Simulation summary

When an O atom (neighbours Ga at 1.86 Å (which has 4 O), In at 2.05 Å (5 O), In at 2.16 Å (5 O)) in amorphous indium gallium zinc oxide with an atomic ratio of In:Ga:Zn = 1:4:1 (quenched sample no. 7, free of defects, convolved with a 1 eV broadening function, energies calibrated on the observed peak of ZnO) is calculated with r2SCAN with a full core hole (remark: not checked against measurements; a learned potential made the glass), the peak cross-section of the O K-edge absorption (1st of 4 peaks) is 0.83 Mb, the peak cross-section of the O K-edge absorption (2nd of 4 peaks) is 1.03 Mb, the peak cross-section of the O K-edge absorption (3rd of 4 peaks) is 0.85 Mb and the peak cross-section of the O K-edge absorption (4th of 4 peaks) is 0.49 Mb. We ran LAK with a full core hole on r2SCAN geometries on an O atom (neighbours Ga at 1.78 Å (which has 4 O), Ga at 1.95 Å (5 O), Ga at 1.96 Å (5 O)) in non-crystalline InGaZnO4 formed by cooling at 270 kelvin per picosecond (quenched sample no. 7, free of defects, convolved with a 1 eV broadening function, energies calibrated on the observed peak of ZnO) (remark: not checked against measurements; a learned potential made the glass) and found that its peak cross-section of the O K-edge absorption (1st of 4 peaks) is 1.14 Mb, its peak cross-section of the O K-edge absorption (2nd of 4 peaks) is 0.78 Mb, its peak cross-section of the O K-edge absorption (3rd of 4 peaks) is 0.64 Mb and its peak cross-section of the O K-edge absorption (4th of 4 peaks) is 0.39 Mb.